Calculated properties

## diamond(110) with a Pt3Si overlayer
r2SCAN with HSE06 band edges results
remark: this method failed its lab check
electron barrier: 4.30 eV
hole barrier: 0.99 eV

## c-BN(001) with a V overlayer
DFT (r2SCAN) results
interface energy: 2.30 J/m²

## hexagonal NdGa2(10-12) grown on tetragonal TiGa3(001)
r2SCAN+rVV10 results
work of separation: 2.18 J/m²
shortest distance across: 2.47 Å
contact potential: 0.01 eV

## rhombohedral Ni3C(10-14) grown on β-MoTe2(001)
r2SCAN+rVV10 results
work of separation: 1.71 J/m²
shortest distance across: 2.38 Å
contact potential: -0.46 eV

## AlGaN2(000-1) with a V3Rh overlayer
DFT (r2SCAN) results
interface energy: 0.85 J/m²

## orthorhombic SrZrO3(010) grown on fcc Cu(100)
r2SCAN+rVV10 results
remark: an idealized interface; this method failed its lab check
inverse interface capacitance with frozen ions: -0.9 m²/F
added equivalent oxide thickness with frozen ions: -0.3 Å

## Fm-3m ZrO2(111) on R-3m LiRhO2(0001)
r2SCAN+rVV10 with HSE06 band edges results
valence offset (film less substrate): -3.55 eV
conduction offset (film less substrate): -1.94 eV

## O-terminated diamond(001) with a TiB2 overlayer
DFT (r2SCAN) results
interface energy: -4.33 J/m²

## rhombohedral SrSn2As2(0001) grown on monoclinic Te2O5(001)
r2SCAN+rVV10 results
remark: this method failed a lab check: work of separation
work of separation: 0.56 J/m²

## 4H-SiC with an amorphous Zn0.8Ba0.2O overlayer
r2SCAN with hybrid band edges results
remark: a learned potential made the glass; this method failed a lab check: barrier for electrons
electron barrier: -1.537 eV

## cubic ScSb(100)/tetragonal AgGaSe2(110)
r2SCAN+rVV10 with HSE06 band edges results
remark: this method failed a lab check: a barrier's change between two metals on one substrate
electron barrier: 0.20 eV
hole barrier: 1.19 eV

## 4H-SiC with an amorphous Si0.6Al0.4O1.1N0.47 overlayer
r2SCAN with hybrid band edges results
remark: a learned potential made the glass; this method failed a lab check: barrier for electrons
electron barrier: 1.718 eV

## I-42d AgInS2(101) on P63/mmc WSe2(0001)
r2SCAN+rVV10 with HSE06 band edges results
valence offset (film less substrate): -0.86 eV
conduction offset (film less substrate): -0.82 eV

## In0.1875Al0.4375Ga0.375N/GaN on GaN(0001)
HSE06 with spin–orbit coupling results
electron barrier from the first layer into the second: 0.012 eV
computed first layer's gap: 3.272 eV
computed second layer's gap: 3.223 eV

## full-Heusler Co2FeAl(100)/tetragonal BaSrTi2O6(110) [perovskite (100)]
r2SCAN+rVV10 with HSE06 band edges results
remark: this method failed a lab check: a barrier's change between two metals on one substrate
electron barrier: 0.59 eV
hole barrier: 2.71 eV

## 1L HfSe2/VN(100)
r2SCAN+rVV10 with HSE06 band edges results
remark: this method failed a lab check: a barrier's change between two contacts, against spectra
electron barrier: 0.219 eV
hole barrier: 0.917 eV

## SiGe (15.625% Ge)/SiSn (3.125% Sn) heterojunction, coherently strained to (001)-oriented Si
HSE06 with spin–orbit coupling results
electron barrier from the first layer into the second: -0.054 eV
hole barrier from the first layer into the second: 0.023 eV
computed first layer's gap: 1.001 eV
computed second layer's gap: 0.971 eV

## interfacial germanium impurity on silicon lattice sites, CoSi2(110) on Si(110), incorporated dose: 1.59x10^14 at/cm2
DFT (r2SCAN) results
remark: the contact is strongly strained; an idealized interface; this method failed its lab check
segregation energy (from the interior of Si): -0.01 eV
segregation energy (from the interior of CoSi2): -0.67 eV
partition energy (inside CoSi2 less inside Si): 0.66 eV

## cubic LaS(100)/orthorhombic LaYO3(100)
r2SCAN+rVV10 with HSE06 band edges results
remark: this method failed a lab check: a barrier's change between two metals on one substrate
electron barrier: 1.75 eV
hole barrier: 4.61 eV

## monoclinic Pt5Se4(001) grown on cubic RuSi(110)
r2SCAN+rVV10 results
remark: this method failed a lab check: work of separation
work of separation: 2.20 J/m²

## Cu(111)–In2O3(01−12) (corundum type) interface
r2SCAN+rVV10 results
spacing: 1.83 Å

## rhombohedral Th3N4(01-15) grown on orthorhombic FeP2(001)
r2SCAN+rVV10 results
work of separation: 1.96 J/m²
shortest distance across: 1.66 Å
interface dipole: -1.74 eV

## NiAl(110)–HfO2(101) (tetragonal zirconia type) interface
r2SCAN+rVV10 results
remark: this method failed a lab check: a work of adhesion's change between two substrates
work of separation: 1.01 J/m²
work of adhesion (at most twice the metal's surface energy): 1.01 J/m²
contact angle: 120 degrees

## GaN with an amorphous Nb0.5Ti0.5O1.37N0.59 overlayer
DFT (r2SCAN) results
remark: a learned potential made the glass
insulator density: 4.239 g/cm³
insulator's optical permittivity: 6.501